crystal, case, functional, remark, binding energy (positive if bound) relative to a free H atom (charge -2 before and after) [eV], binding energy (positive if bound) relative to a free H atom (charge -3 before and after) [eV], binding energy (positive if bound) relative to a free H atom (Fermi level at the CBM of 4H-SiC) [eV]
V_Si-H complex near the interface of SiO2 on polar 4H-SiC faces, "0.7 Å into the 4H-SiC from interface 1, the Si face, (0001), of 4H-SiC against SiO2", r2SCAN, one site in one model; not checked against measurements, 4.24, 4.36, 4.36